{"compound": "one Co adatom on free-standing graphene containing a V3 triple vacancy", "method": "rev-vdW-DF2 on r²SCAN+rVV10 geometries", "remark": "not checked against measurements; leaving the opening costs more", "out-of-plane migration barrier through the layer from the landing site [eV]": 0.00}
{"compound": "one titanium atom on a suspended hexagonal BN single layer with a four-atom nanopore centred on a missing N site, its three neighbours also missing", "method": "r²SCAN+rVV10", "remark": "not checked against measurements; the atom falls into the opening, which then holds it; leaving the opening costs more", "out-of-plane migration barrier through the layer from the landing site [eV]": 0.00}